Computed values

## gaseous Ru(acac)(CO), name: (acetylacetonato)(carbonyl)ruthenium
B2GP-PLYP-D3(BJ)//ωB97X-D3(BJ) results
remark: not checked against measurements; a ground state's spin is unsure; not a one-electron transition, so may not be a spectrum's first strong band
vertical electron detachment energy of the anion: 2.03 eV

## Al(C2H5)Cp adsorbed on Al/Ni-terminated NiAl(110)
rev-vdW-DF2 results
remark: this method missed its lab check
formation energy E_f with respect to solid aluminum and gaseous CH4 and H2: 5.92 eV